Simulation summary

AuPd$_4$As (space group #12) by DFT-r2SCAN -> density of states at the Fermi energy 0.38 per eV per atom
Y2TeSe (space group R3m) by r²SCAN+rVV10 -> modulus of elasticity in shear 44.0 GPa, modulus of elasticity in tension 111 GPa, Poisson coefficient 0.26, ρ$_{calc}$ 6.08 g/cm^3, bulk modulus under hydrostatic loading 75.8 GPa, universal anisotropy factor A$_U$ 0.65
Ba3Au2In9 (space group Immm) by DFT-r2SCAN -> mean net atomic charge of Ba from Bader analysis 1.20 e, mean net atomic charge of Au from Bader analysis -0.94 e, mean net atomic charge of In from Bader analysis -0.19 e
C$_{16}$H$_{15}$BrCl$_3$NO$_2$ (space group #2) by r²SCAN+rVV10 -> electron effective mass in a direction tilted 4 degrees from the a axis 5.3 m0, electron effective mass m$_e$* (9° off the b-axis) 28 m0
BaCs$_2$P$_4$O$_{12}$ (space group #82) by DFT-r2SCAN -> mean net atomic charge of Cs from Bader analysis 0.91 e, mean net atomic charge of Ba from Bader analysis 1.73 e, mean net atomic charge of P from Bader analysis 3.85 e, mean net atomic charge of O from Bader analysis -1.58 e
RuTi$_2$ (space group #63) by DFT-r2SCAN -> reflectivity (450 nm) 57 %, reflectivity (550 nm) 57 %, reflectivity (633 nm) 56 %, reflectivity (650 nm) 55 %
IrAsP (space group #14) by DFT-r2SCAN -> formation energy from the elements -0.64 eV/atom
spinel Y2MgS4 (space group Fd-3m) by DFT-r2SCAN -> calculated bandgap 2.27 eV [observed: Y2MgS4 (monoclinic): band gap 2.38 eV]
Ta11Nb (space group Cmmm) by DFT-r2SCAN -> dip position in the reflection spectrum 550 nm, reflectivity at the dip 35 %
VK$_2$CsF$_6$ (space group #14) by r²SCAN+U -> magnetization M 0.20 Bohr magnetons per atom
Co3IrTe8 (space group C2/m) by r²SCAN+rVV10 -> reflectivity (450 nm) 51 %, reflectivity (550 nm) 53 %, reflectivity (633 nm) 51 %, reflectivity (650 nm) 50 %
NiTlCsF$_6$ (space group #74) by r²SCAN+U -> hole effective mass along the a axis 1.9 m0